DFT results

Crystal	Case	Theory	Remark	Core-level Ti 2p3/2 binding energy (from the Fermi level, calibrated to one measured line) [eV]
clean TiN(100)	surface Ti atom (bonded to 5 N, and to S of the adsorbate; 0.1 Å below the adsorbate-free surface's top heavy atom) beside intact adsorbed HexSH, coverage 0.86 per nm²	RPBE ΔSCF on r2SCAN+rVV10 geometries	its lab check passed, but had no case like this; its calibration, in a metal, may not carry over	454.81